DFT results

Compound, Method, Minimum distance across the interface d_min [Å], Potential step due to the interface dipole [eV]
"tetragonal TiAl3(112)/post-perovskite CaPtO3(110), lattice match 2", r²SCAN+rVV10, 1.73, -0.995
Fm-3m Ag(111) on Fm-3m Na2Te(111), r²SCAN+rVV10, 2.95, 1.97